{"formula": "BeZnO2", "sg": "I-42d", "xc": "GGA-PBEsol", "calculated E_g^dir [eV]": 2.571}
{"formula": "ordered AlP0.5As0.5", "sg": "P-4m2", "case": "(100) surface plane, 6.0 Å film", "xc": "GGA-PBE", "CBM depth below vacuum [eV]": 5.10}
{"formula": "ordered Mg0.5Zn0.5O", "sg": "P4/mmm", "case": "aluminum-for-magnesium substitution (Al_Mg), 1 in 8", "xc": "GGA-PBEsol", "remark": "doubtful", "substitution energy E_sub [eV]": 1.11}
{"formula": "orthorhombic MnP", "case": "(001) surface plane, 8.8 Å film", "xc": "GGA-PBE", "near-Fermi-level density of states (DOS, window half-width ≈ 0.2 eV) [states/eV per atom]": 0.620, "spin polarisation near the Fermi level [%]": -38.21, "largest atomic spin magnetic moment [μB]": 2.329}
{"formula": "AlInGa2P4", "sg": "I-42m", "case": "neutral Ga-on-In antisite, 32-atom cell", "xc": "GGA-PBEsol", "calculated largest spacing between adjacent energy levels near the Fermi level [eV]": 1.435, "calculated HOMO-LUMO gap [eV]": 1.435}
{"formula": "3C-SiC", "sg": "F-43m", "case": "(110) surface plane, 6.2 Å film, hydrogen-capped", "xc": "GGA-PBE", "CBM depth below vacuum [eV]": 2.72}
{"formula": "SnGe", "sg": "P63mc", "case": "(10-10) surface, 7.4 Å film, hydrogen-capped", "xc": "DFT-LDA", "CBM depth below vacuum [eV]": 3.85}
{"formula": "Au9Cd3Sn2Pb", "sg": "R3", "xc": "GGA-PBEsol", "enthalpy of formation [eV atom⁻¹]": -0.10}
{"formula": "Fe2Co2PtNi", "sg": "Amm2", "case": "(010) surface plane, 7.3 Å film", "xc": "GGA-PBEsol", "net spin moment [μB per atom]": 1.67}
{"formula": "WMoSi2C4", "sg": "P3m1", "case": "neutral Si vacancy (site 2 of 2), 32-atom cell", "xc": "GGA-PBEsol", "near-Fermi-level density of states (DOS, window half-width ≈ 0.4 eV) [states/eV per atom]": 0.425}
{"formula": "MgZnSiO4", "sg": "I2_12_12_1", "xc": "GGA-PBEsol", "mean atomic volume [Å³/atom]": 11.3}
{"formula": "TiNbO4", "sg": "Cmmm", "case": "(100) surface plane, 6.6 Å film", "xc": "DFT-LDA", "near-Fermi-level density of states (DOS, window half-width ≈ 0.2 eV) [states/eV per atom]": 0.469}